PbCdSn2Se4 [Pmmm]; SevenNet-0 (machine-learned potential) (remark: without LO-TO splitting); highest-frequency Γ mode without LO–TO splitting 141 cm^-1
As2 Hg3 I2 [C2/m], at p = 1 GPa; MACE-MPA-0+D3(BJ) (machine-learned potential) (remark: without LO-TO splitting); highest-frequency Γ mode without LO–TO splitting 207 cm^-1
Ag2 Al1 Ga1 Te6 Zn2 [P1]; PET-MAD-S 1.6 (machine-learned potential) (remark: without LO-TO splitting); highest-frequency Γ mode without LO–TO splitting 311 cm^-1
C3 Ge1 Si10 [R3m]; MACE-MPA-0 (machine-learned potential) (remark: without LO-TO splitting); highest-frequency Γ mode without LO–TO splitting 831 cm^-1
Zr2PdSb3 [P-4m2]; PET-MAD-S 1.6 (machine-learned potential) (remark: without LO-TO splitting); highest-frequency Γ mode without LO–TO splitting 187 cm^-1
Pt1 V1 [P4/mmm], +1% axial strain in the [001] direction; PBEsol+D3(BJ)-ATM (remark: without LO-TO splitting); highest-frequency Γ mode without LO–TO splitting 238 cm^-1
Al2 As5 In4 P1 [P3m1]; r²SCAN (remark: without LO-TO splitting); highest-frequency Γ mode without LO–TO splitting 382 cm^-1
Al1 Cu1 La1 Si2 [I-4m2]; MACE-MPA-0 (machine-learned potential) (remark: without LO-TO splitting); highest-frequency Γ mode without LO–TO splitting 340 cm^-1
C3 Ge4 Sn1 [P3m1]; GGA-PBEsol (remark: without LO-TO splitting); highest-frequency Γ mode without LO–TO splitting 826 cm^-1
P3 Sb1 [R3]; GGA-PBEsol (remark: without LO-TO splitting); highest-frequency Γ mode without LO–TO splitting 392 cm^-1
Ge5 Sn3 [R3m]; GGA-PBEsol (remark: without LO-TO splitting); highest-frequency Γ mode without LO–TO splitting 264 cm^-1
InAg4Sn [C2/m]; PET-OMat-S (machine-learned potential) (remark: without LO-TO splitting); highest-frequency Γ mode without LO–TO splitting 138 cm^-1
Cu2 La1 Pd1 [R3m]; HSE (remark: without LO-TO splitting); highest-frequency Γ mode without LO–TO splitting 201 cm^-1
Na2CdTe2 [P3m1]; GGA-PBEsol (remark: without LO-TO splitting); highest-frequency Γ mode without LO–TO splitting 212 cm^-1
Na2 Rb2 Se1 Te1 [P4mm]; DFT-LDA (remark: without LO-TO splitting); highest-frequency Γ mode without LO–TO splitting 199 cm^-1
Ir4 Pd1 Pt3 [I4/mmm], cell parameters taken from Co4PdPt3; PET-OMat-S (machine-learned potential) (remark: without LO-TO splitting); highest-frequency Γ mode without LO–TO splitting 277 cm^-1
K1 S3 Tl1 [Cmc21], strained +2.25% in shear between [001] and [010]; r²SCAN (remark: without LO-TO splitting); highest-frequency Γ mode without LO–TO splitting 460 cm^-1
Au2 In1 Pd1 [I-4m2]; SevenNet-0 (machine-learned potential) (remark: without LO-TO splitting); highest-frequency Γ mode without LO–TO splitting 119 cm^-1
Ca1 Ge1 N1 [P4/nmm]; MACE-MPA-0 (machine-learned potential) (remark: without LO-TO splitting); highest-frequency Γ mode without LO–TO splitting 742 cm^-1
Ca1 O3 Sr2 [P-3m1], -0.5% (0001) biaxial strain; rigid-ion Morse (force field) (remark: without LO-TO splitting); highest-frequency Γ mode without LO–TO splitting 510 cm^-1
Mn1 O6 Pb2 Te1 [Fm-3m]; vdW-DF2 (remark: not the ground state; doubtful; without LO-TO splitting); highest-frequency Γ mode without LO–TO splitting 581 cm^-1
Ag1 Pd2 W1 [P4/mmm], +1.5% (001) biaxial strain; MACE-MPA-0 (machine-learned potential) (remark: without LO-TO splitting); highest-frequency Γ mode without LO–TO splitting 166 cm^-1
Ni1 Si2 Ti1 [P4/nmm]; GGA-PBEsol (remark: without LO-TO splitting); highest-frequency Γ mode without LO–TO splitting 395 cm^-1
Cd2 Ni3 Si1 [R-3m], cell parameters taken from Mg2Ni3Si; PET-OMat-S (machine-learned potential) (remark: without LO-TO splitting); highest-frequency Γ mode without LO–TO splitting 414 cm^-1